DFT results

[r2SCAN on HSE06 geometries] α-quartz SiO2 in P3221, Mg on Si's site next to a vacancy of O, charge +1, spin 1/2, about C1 symmetry, nucleus: O with 1 Si at 1.67 Å and 1 Mg at 1.96 Å, with the most spin (remark: HSE06, which gave the structure, may spread the hole too far; in a test radical the isotropic part was over 25% off the all-electron value): isotropic ¹⁷O hyperfine coupling a = -78.5 MHz, axial ¹⁷O hyperfine coupling b (A∥ = a + 2b) = -105 MHz
[hybrid DFT (HSE06)] α-Al2O3 in R-3c, Fe on Al's site, charge -2, spin 3/2, about C3 symmetry, nucleus: O with 4 Al at 1.85 to 1.97 Å, 3.23 Å from the atom with the most spin, mean of 3 alike: isotropic ¹⁷O hyperfine coupling a = -0.28 MHz, axial ¹⁷O hyperfine coupling b (A∥ = a + 2b) = -0.38 MHz, quadrupole coupling eQVzz/h of ¹⁷O = 2.32 MHz, field-gradient asymmetry η = 0.43, net spin on the atom (in its Voronoi cell) = 0.003 electrons, net p spin on the atom (in its PAW sphere) = 0.001 electrons
[hybrid DFT (HSE06)] cubic Y2O3 in Ia-3, F on O's site, charge 0, spin 1/2, about C1 symmetry, nucleus: O with 4 Y at 2.21 to 2.29 Å, 2.21 Å from the atom with the most spin (remark: this charge is never the stable one): isotropic ¹⁷O hyperfine coupling a = -12.8 MHz, axial ¹⁷O hyperfine coupling b (A∥ = a + 2b) = -3.54 MHz, quadrupole coupling eQVzz/h of ¹⁷O = 0.77 MHz, field-gradient asymmetry η = 0.84, net spin on the atom (in its Voronoi cell) = 0.059 electrons, net s spin on the atom (in its PAW sphere) = 0.001 electrons
[PBEsol on HSE06 geometries] bixbyite In2O3 in Ia-3, cubic, vacancy on the O sublattice, charge +1, spin 1/2, about C1 symmetry, nucleus: O with 4 In at 2.15 to 2.28 Å, 2.15 Å from the atom with the most spin (remark: probably depends on the cell's size): isotropic ¹⁷O hyperfine coupling a = -49.7 MHz, axial ¹⁷O hyperfine coupling b (A∥ = a + 2b) = -3.33 MHz, net spin on the atom (in its Voronoi cell) = 0.034 electrons